| Crystal | Space group | System | Method | Remark | Result |
|---|---|---|---|---|---|
| Fe_i in a-SiCN:H ([H] = 39 at.%) | - | q = +1, average of the lowest-energy sites of the cells | DFT (r2SCAN) | this method missed its lab check; the glass is a bond-switching model | distance from Fe to its nearest atom 1.86 Å |
| cubic GaAs (gallium arsenide) | F-43m, No. 216 | substitutional Fe on the Ga site at the As core of the Lomer edge dislocation, Burgers vector 1/2⟨110⟩, line along ⟨110⟩, glide plane (001), core structure: 5/7 ring, one defect per 16.0 Å of line | DFT (r2SCAN) | the crystal between the cell's cores is strongly sheared | distance from Fe to its nearest atom (at the core, charge -1) 2.50 Å; Löwdin charge of Fe (at the core, charge -1) 0.99 e; Hirshfeld moment of Fe (at the core, charge -1) 3.48 μB; distance of its best site from the core's centre (charge -1) 3.2 Å; excess Voronoi volume of its best site in the clean core (charge -1) 18.9 % |